{"compound": "RbTlCdSe2", "space_group": "C2/m", "system": "(010) facet, 4.4 Å film", "method": "PET-OMat-S+D3(BJ) (machine-learned potential)", "surface energy γ [J/m2]": 0.34}
{"compound": "ε-FeSi", "space_group": "P213", "system": "In substituting for Si, 1 in 16", "method": "OFR2", "remark": "doubtful: the moment doesn't fit the electron count, so bands are partly filled on this k-mesh", "net magnetic moment of the simulation cell (spin only) [Bohr magnetons]": 14.09, "maximum local spin moment [Bohr magnetons]": 1.161}
{"compound": "t-ZrO2", "system": "Zn at the Zr position, 1 in 8", "method": "r²SCAN", "remark": "doubtful: it includes the strain energy of another functional's geometry", "energy of substitution [eV]": 11.04}
{"compound": "SnGeSTe", "space_group": "Pm", "method": "SCAN+rVV10", "remark": "doubtful: it includes the strain energy of another functional's geometry", "ΔH_f [eV/atom]": -0.22}
{"compound": "Ir4Co", "space_group": "I4/m", "system": "(110) facet, 12.6 Å film", "method": "LDA", "remark": "doubtful", "electron work function [eV]": 5.47}
{"compound": "RuIrCo3", "space_group": "Imm2", "method": "r²SCAN", "remark": "doubtful: it includes the strain energy of another functional's geometry", "ΔH_f [eV/atom]": 0.18}
{"compound": "Ti2In", "space_group": "P63/mmc", "method": "SevenNet-0 (machine-learned potential)", "frequency of the lowest Γ-point optical mode (negative values denote imaginary frequencies) [1/cm]": 30.62}
{"compound": "trirutile WV2O6", "system": "Ag at the W position, 1 in 4", "method": "GGA-PBEsol", "energy of substitution [eV]": 3.87}
{"compound": "Sn3S4Se2", "space_group": "C2/m", "system": "2D sheet, 1 layer", "method": "HSE06@PBE", "conduction band minimum below the vacuum level [eV]": 4.95}
{"compound": "L21 TiCu2Al", "system": "Cd at the Al position, 1 in 8", "method": "GGA-PBEsol", "energy of substitution [eV]": 0.84}
{"compound": "NiCu2Al2", "space_group": "Cm", "method": "GGA-PBEsol", "atomic volume [A^3/atom]": 12.2}
{"compound": "CoAg3Al3", "space_group": "R3m", "system": "(11-20) surface, 4.3 Å film", "method": "r²SCAN", "remark": "doubtful: the cells may differ in a second way, such as a distortion that only some of them made, so their differences needn't come from the stated change", "mean NN distance [Å]": 2.528}
{"compound": "Ti5Sn3", "space_group": "P63/mcm", "system": "K at the Ti position (15-fold site), 1 in 20", "method": "SG4", "remark": "doubtful: it includes the strain energy of another functional's geometry", "energy of substitution [eV]": 3.15}
{"compound": "La2Pt2In", "space_group": "P4/mbm", "system": "(100) facet, 7.8 Å film", "method": "r²SCAN", "electron work function [eV]": 2.60}
{"compound": "Zr2Nb3Fe", "space_group": "R-3m", "method": "r²SCAN", "unit cell dimension a [Å]": 5.602, "cell parameter along the c axis [Å]": 12.29, "ρ_calc [g/cm³]": 7.714, "mean NN distance [Å]": 2.747, "mean interatomic distance between niobium and its 12 nearest neighbouring atoms [Å]": 2.938}
{"compound": "Al2C", "space_group": "P63/mmc", "system": "Pb at the Al position, 1 in 36", "method": "r²SCAN", "unit cell dimension a [Å]": 3.134, "cell parameter along the c axis [Å]": 9.384, "mean dopant-site bond length (CN = 3) [Å]": 2.374, "per-atom volume change ΔV/V_0 [%]": 1.367}